First-principles data

At the r2SCAN meta-GGA level, Ca<sub>9</sub>In<sub>4</sub> (No. 87) shows a second-order elastic constant C<sub>66</sub> of 7.0 GPa. According to r2SCAN meta-GGA, Cr<sub>4</sub>Mn (No. 87) has a second-order elastic constant C<sub>12</sub> of 20.7 GPa and a second-order elastic constant C<sub>13</sub> of 14.1 GPa. At the r2SCAN+U+rVV10 level, Mn(CO3)(O2) (P1) shows a second-order elastic constant C<sub>11</sub> of 76.5 GPa, a second-order elastic constant C<sub>12</sub> of 34.1 GPa, a second-order elastic constant C<sub>13</sub> of 15.5 GPa, a second-order elastic constant C<sub>22</sub> of 123 GPa, a second-order elastic constant C<sub>23</sub> of 12.9 GPa and a second-order elastic constant C<sub>33</sub> of 22.1 GPa. According to r2SCAN meta-GGA, AgMnSnSe4 (Imma) has a second-order elastic constant C<sub>66</sub> of 3.7 GPa.